DFT results

Formula & Symmetry & Case & Functional & Remark & Result \\
\hline
CuMn$_{2}$Te$_{3}$ & No. 44 & double counting: following, bands: r2scan, kelvin: 600, wavelength: 5000 & r2SCAN+DMFT at 600 K with no U on the anions, paramagnetic, from the conductivity under 0.5 eV & - & DMFT plasma frequency from the optical conductivity below 0.5 eV 2.59 eV \\
InGaHf$_{3}$N$_{3}$SeBr & No. 147 & wavelength: 633, thickness: 10 & r2SCAN+rVV10 & - & CIELAB red–green component 1; b* 51; C* (CIE L*C*h) 51; flat-surface solar absorptance 42 %; visible light transmission (VLT) at 10 nm film thickness 65 %; width of the energy window where the principal components of Re ε differ in sign 1.83 eV \\
Ca$_{2}$Tm$_{6}$CP$_{6}$ & No. 225 & - & a learned potential, at 300 K with vibrations, on a structure that the potential relaxed and DFT didn't & - & vibrationally corrected equilibrium volume at 300 K (machine learning interatomic potential) 23.24 Å3/atom \\
(11$\bar{2}$) double perovskite Tl$_{2}$NiMnO$_{6}$ surface & - & - & r2SCAN & - & IP 5.81 eV \\
Sc3In3Te4I4 & R3m & - & r2SCAN+rVV10 & - & bulk modulus 25 GPa \\
KAuS & No. 37 & - & HSEsol & - & total magnetic moment per atom 0.00 μ_B/atom \\
(211) Sr$_{6}$Sn$_{2}$N surface & No. 225 & - & r2SCAN & - & surface formation energy 0.67 J/m^2 \\
CH$_{2}$ & No. 11 & - & HSE06+D3 & - & calculated bandgap 7.76 eV \\
CsBaCdGaTe4 & C2/c & - & HSE06 & - & calculated lowest direct bandgap 1.69 eV; crystal density 5.10 g/cm³; energy relative to competing phases 83 meV per atom \\
(31$\bar{1}$) CaY$_{3}$O$_{2}$N$_{2}$ surface & No. 12 & - & r2SCAN & - & surface formation energy 1.08 J/m^2 \\
ordered Ge$_{0.1}$Si$_{0.9}$C & No. 156 & - & HSE06 & - & calculated bandgap 2.23 eV \\
CdGe2As2Cl2 & P-3m1 & - & r2SCANh & - & calculated lowest direct bandgap 1.89 eV; crystal density 4.37 g/cm³; energy relative to competing phases 22 meV per atom \\
K$_{2}$TlW$_{2}$Mo$_{2}$O$_{12}$ & No. 115 & - & r2SCAN & - & bulk modulus 209 GPa \\
MnCN$_{2}$ & No. 194 & temperature: 300 & r2SCAN & without scattering by spins & r2SCAN-BTE phonon thermal conductivity at 300 K, maximised over all directions 9.72 W m-1 K-1; direction-averaged phonon thermal conductivity of the isotopically pure crystal at 300 K from the Boltzmann transport equation with r2SCAN 8.86 W m-1 K-1; lattice thermal conductivity along the a axis at 300 K from the Boltzmann transport equation with r2SCAN 8.43 W m-1 K-1; κ$_{lat}$,b (300 K, BTE, r2SCAN) 8.43 W m-1 K-1; lattice thermal conductivity κ$_{L}$ in the c direction at 300 K from the phonon BTE with the r2SCAN functional 9.72 W m-1 K-1 \\
BaCu2O4 & Fmmm & - & HSE06+D3 & - & total magnetic moment per atom 0.00 μ_B/atom \\
SrScO(BO$_{3}$) & No. 62 & - & HSE06 & - & E$_{f}$ -3.19 eV atom⁻¹ \\
Ba$_{2}$C$_{12}$HF & No. 187 & spin-orbit: if heavy & phonons alone in r2SCAN, at 300 K & - & r2SCAN electron-phonon resistivity at 300 K, SOC-corrected where applicable 9.98 μΩ cm; r2SCAN electron mean free path at 300 K, including any spin-orbit correction 19.1 nm \\
(100) CeZr$_{2}$GeO$_{8}$ surface & No. 121 & - & r2SCAN & - & surface formation energy 1.41 J/m^2 \\
In$_{2}$MoN$_{4}$ & No. 227 & temperature: 300, grain: 20 & Boltzmann equation in r2SCAN+rVV10 & - & average lattice thermal conductivity at 300 K from the Boltzmann transport equation with r2SCAN 17.54 W m-1 K-1; smallest eigenvalue of the κ$_{L}$ tensor at 300 K (r2SCAN-BTE) 17.54 W m-1 K-1; max-to-min anisotropy ratio of the phonon thermal conductivity at 300 K from r²SCAN BTE calculations 1.00; average phonon broadening relative to mode frequency at 300 K from the BTE with the r2SCAN functional 1.82 %; r2SCAN BTE coherent share of κ$_{lat}$ at 300 K 2.94 %; mean phonon thermal conductivity κ$_{ph}$ at 300 K and 20 nm grain size calculated using r2SCAN with van der Waals corrections 4.27 W m-1 K-1 \\
CdIn$_{5}$S$_{8}$ & No. 216 & - & r2SCAN+rVV10 & - & spin polarization P of the electric current (P < 0 for minority spin) 0.00 %; root-mean-square band velocity at E$_{F}$ 5.69 10⁵ m/s; min. plasma freq. over all directions 2.76 eV; ρλ product 37.6 10⁻¹⁶ Ω m²; ρλ along the best axis 37.6 10⁻¹⁶ Ω m²; (ρλ)_max (worst axis) 37.6 10⁻¹⁶ Ω m² \\
(001) Ge$_{5}$P$_{12}$Te$_{5}$ surface & No. 6 & - & r2SCAN+rVV10 & - & surface formation energy 0.21 J/m^2 \\
CrHfSbO$_{6}$ & No. 14 & - & r2SCAN+U & - & Λ$_{50}$ (r2SCAN+U phonon BTE, 300 K) 116.2 nm; Γ$_{4ph}$/Γ$_{total}$ of heat-carrying phonons at 300 K (r2SCAN+U, BTE) 2.2 % \\
Zn$_{4}$GeO$_{6}$ & No. 146 & - & HSE06 & - & total magnetic moment per atom 0.00 μ_B/atom \\
Ca$_{4}$MnGe & No. 129 & double counting: fixed, kelvin: 600, wavelength: 555 & r2SCAN+DMFT at 600 K with a fixed double counting & - & E$_{g}$ from paramagnetic DMFT optics 0.0 eV \\
CdIn$_{3}$SnP$_{5}$ & No. 20 & - & r2SCAN+rVV10 & - & crystal density 4.78 g/cm³; energy relative to competing phases 2 meV per atom; cohesive energy of the solid 3.32 eV atom⁻¹ \\
GaAlSiO$_{4}$ & No. 161 & - & r2SCAN & - & shear modulus 26 GPa; E-modulus 60 GPa \\
LiAlP$_{2}$S$_{6}$ & No. 163 & - & r2SCAN with the gap of HSE06, with independent particles & - & highest principal refractive index n$_{max}$ (λ → ∞) 2.54; single-oscillator energy E$_{0}$ 6.7 eV \\
Cu$_{2}$GaAlO$_{4}$ & No. 12 & temperature: 300 & Boltzmann equation in r2SCAN & - & average lattice thermal conductivity at 300 K from the Boltzmann transport equation with r2SCAN 29.13 W m-1 K-1; lattice thermal conductivity along the least conductive direction at 300 K (r2SCAN) 20.1 W m-1 K-1; max-to-min anisotropy ratio of the phonon thermal conductivity at 300 K from r²SCAN BTE calculations 2.13; average phonon broadening relative to mode frequency at 300 K from the BTE with the r2SCAN functional 1.66 %; r2SCAN BTE coherent share of κ$_{lat}$ at 300 K 0.96 % \\
Sc4SiB4S & P-6m2 & - & r2SCAN & - & bulk modulus 143 GPa \\
LiLa2AuO6 & P21/c & - & r2SCAN & - & shear modulus 53 GPa; E-modulus 136 GPa \\
LaCuGe$_{3}$ & No. 107 & - & linear response in r2SCAN & - & electron-phonon coupling constant λ 0.60 \\
ZnGe$_{3}$As$_{2}$ & No. 119 & - & HSE06 & - & calculated bandgap 0.00 eV \\